{"formula": "perovskite-phase BaTiO3 with Y occupying 6 of the Ba sites and Al occupying 6 of the Ti sites in 8 formula units", "case": "one quasi-random cell, stress-free", "xc": "HSE06 on r²SCAN+rVV10 geometries", "remark": "not checked against measurements", "energy relative to 0.25 perovskite BaTiO3 + 0.75 perovskite YAlO3 [meV per formula unit]": 334.0}